Simulation summary

Formula; Symmetry; Functional; Incompressibility [GPa]
ScZr4Tl; Cmmm; PBEsol; 88
YTiNi4Ga2; P-6m2; PBEsol; 134
ThOsH6; R-3m; PBEsol; 111
Ca3PN3; P4/mmm; HSE06; 75
BiGeSbSe4; R3m; LDA; 48
Sr6SSe3Te2; C2/m; PBEsol; 42
Ca4AsSbO; I4mm; PBEsol; 54
Ta3Nb2CN4; P-6m2; PET-OMat-S (machine-learned potential); 322
Pt2B; Pnnm; PBEsol; 254
Hg5STe4; R3m; PBEsol; 44
ZrIrSi; Pnma; r²SCAN; 216
SrSnAs; Cmcm; PET-OMat-S (machine-learned potential); 30
Ag2CdGeSeSTe2; Cm; MACE-MPA-0 (machine-learned potential); 38
SrMg5N2Sb2; I4/mmm; PET-OMAD-S (machine-learned potential); 73
Cs2Li2SnO4; C2/m; SevenNet-l3i5+D3(BJ) (machine-learned potential); 65
Cu2ZnI4; I-42m; PET-MAD-S 1.6 (machine-learned potential); 24